Q: What does an independent-particle absorption spectrum (r²SCAN+U, shifted to HSE06's gap) give for Ge1 Ni1 O6 Te1 [#102] (gap: HSE06, wavelength: 413, thickness: 200)?
A: The calculated absorption onset relative to the band gap is 0.77 eV, the RI at 413 nm is 2.16 and the optical anisotropy Δn (413 nm) is 0.059.

Task: estimate the r2SCAN result for B3 F2 Li1 Nd6 O13 [#15] (remark: 4f moments left out).
Answer: total magnetic moment per atom 0.0 μ_B/atom

Q: What does r²SCAN with the coupling to phonons give for Ho5S4 [R-3m]?
A: The r2SCAN Sommerfeld coefficient is 17.85 mJ/(mol K²).

Task: estimate the r2SCAN result for Ti1 V3 [#65].
Answer: total magnetic moment per atom 0.0 μ_B/atom